Formula & Symmetry & Case & Method & Result \\
\hline
ilmenite-type ZnTiO3 & R-3 & (0001) surface, slab: large & the study of adsorption in HSE06+D4 (starting from r2SCAN's structures) & adsorption energy of H2O by HSE06+D4 -0.81 eV; adsorption energy of NH3 by HSE06+D4 -1.10 eV; adsorption energy of H2O less that of NH3 by HSE06+D4 0.29 eV \\
lutetium molybdenum oxide LuMoO$_{4}$ & C2/c, No. 15 & (010) surface & the study of adsorption in HSE06+D4 (starting from r2SCAN+rVV10's structures) & adsorption energy of H2O by HSE06+D4 -1.01 eV \\
brannerite-type CdO$_{6}$V$_{2}$ & C2/m, No. 12 & (10$\bar{1}$) surface & the study of adsorption in HSE06+D4 (starting from r2SCAN's structures) & adsorption energy of H2O by HSE06+D4 -0.68 eV; adsorption energy of NH3 by HSE06+D4 -0.95 eV; adsorption energy of H2O less that of NH3 by HSE06+D4 0.27 eV \\
scheelite-type BaWO4 & I41/a & (001) surface & the study of adsorption in HSE06+D4 (starting from r2SCAN's structures) & adsorption energy of H2O by HSE06+D4 -0.75 eV \\
fergusonite LuO$_{4}$Ta & C2/c, No. 15 & (010) surface & the study of adsorption in HSE06+D4 (starting from r2SCAN's structures) & adsorption energy of H2O by HSE06+D4 -0.99 eV \\
epsilon-VO(PO4) & Cc & (010) surface, slab: large & the study of adsorption in HSE06+D4 (starting from r2SCAN's structures) & adsorption energy of H2O by HSE06+D4 -1.82 eV \\
YMoO3 & Pnma & (121) surface & the study of adsorption in HSE06+D4 (starting from r2SCAN's structures) & adsorption energy of H2O by HSE06+D4 -1.50 eV; adsorption energy of NH3 by HSE06+D4 -1.72 eV; adsorption energy of H2O less that of NH3 by HSE06+D4 0.22 eV \\
Ag2ZrTeO6 & R-3 & (11-23) surface & the study of adsorption in HSE06+D4 (starting from r2SCAN's structures) & adsorption energy of H2O by HSE06+D4 -0.95 eV; adsorption energy of NH3 by HSE06+D4 -1.15 eV; adsorption energy of H2O less that of NH3 by HSE06+D4 0.20 eV \\